First-principles data

Within r²SCAN+U, Bi7Cu16TaO32 [C2] (remark: the magnetic order is undecided) is found to have a highest magnetic moment on any atom of 0.65 Bohr magnetons, a magnetisation μ0M of 0.00 T and a lowest energy among non-FM spin configurations, referenced to FM of -5 meV per magnetic atom.
Within HSE06+D3, TaTe7S16 [R-3m] is found to have a highest magnetic moment on any atom of 0.38 Bohr magnetons and a magnetisation μ0M of 0.02 T.
FeIn7V8O28 [P1] was studied in r²SCAN+U (remark: the magnetic order is undecided), where its highest magnetic moment on any atom equals 3.45 Bohr magnetons, its magnetisation μ0M equals 0.22 T and its lowest energy among non-FM spin configurations, referenced to FM equals 0.0 meV per magnetic atom.
Ca7Ag16InTe16 [P-3m1] was studied in HSEsol, where its highest magnetic moment on any atom equals 0.12 Bohr magnetons and its magnetisation μ0M equals 0.01 T.
Within r²SCAN0, Ba16PO15 [Im-3m] is found to have a highest magnetic moment on any atom of 0.58 Bohr magnetons and a magnetisation μ0M of 0.00 T.
Ni2O3 [R-3] was studied in r2SCAN meta-GGA, where its highest magnetic moment on any atom equals 1.47 Bohr magnetons, its magnetisation μ0M equals 0.00 T and its lowest energy among non-FM spin configurations, referenced to FM equals -19.2 meV per magnetic atom.
Within r2SCAN meta-GGA, Cs16OF15 [R-3m] (remark: the magnetic order is undecided) is found to have a highest magnetic moment on any atom of 0.94 Bohr magnetons, a magnetisation μ0M of 0.02 T and a lowest energy among non-FM spin configurations, referenced to FM of 0.0 meV per magnetic atom.
FeRh4Si2 [Pnma] was studied in r2SCAN meta-GGA, where its highest magnetic moment on any atom equals 3.12 Bohr magnetons, its magnetisation μ0M equals 0.50 T, its absolute value of the spin polarization at EF equals 14 % and its lowest energy among non-FM spin configurations, referenced to FM equals 13 meV per magnetic atom.